Crystal & Space group & Case & Functional & Remark & Result \\
\hline
L12 TiNi3 & Pm-3m & - & DFT-HSE06 & doubtful: the average over energy may be far from the value at the Fermi level itself, and can even change the other way & mean density of states in a window of roughly ±0.2 eV centred on E$_{F}$ 0.269 states/eV per atom \\
L12 TiIr3 & Pm-3m & at 2 GPa & BEEF-vdW & - & mean density of states in a window of roughly ±0.2 eV centred on E$_{F}$ 0.730 states/eV per atom; ⟨v$_{F}$⟩ 4.578 10⁵ m/s; shear modulus (VRH average) 172.2 GPa; aggregate Young's modulus Y (VRH) 431.8 GPa; C11 439.9 GPa; C12 218.9 GPa \\
LaBiS & P4/nmm & -1.6% biaxial strain in the (001) plane & DFT-r2SCAN & doubtful: the k-mesh, or the interpolation on it, may be too coarse & mean density of states in a window of roughly ±0.2 eV centred on E$_{F}$ 0.081 states/eV per atom \\
Y2TiFe3Ge4 & C222 & on the lattice of Y2MnFe3Ge4 & DFT-PBEsol & - & mean density of states in a window of roughly ±0.2 eV centred on E$_{F}$ 0.704 states/eV per atom; spin polarisation of the electronic states near the Fermi level -23.21 %; largest local spin magnetic moment μ$_{spin}$ 1.665 μB \\